r2SCAN shifted to the HSE06 gap predicts that RbKFe4S6 (Amm2, orthorhombic) has a n_∞ of 2.41, an electronic contribution to the dielectric constant of 5.80, a refractive index at 589 nm of 2.74, a double refraction at long wavelengths of 0.432, a 589 nm birefringence of 0.620 and a photon energy at which the direct absorption coefficient reaches 1 μm⁻¹ of 2.50 eV.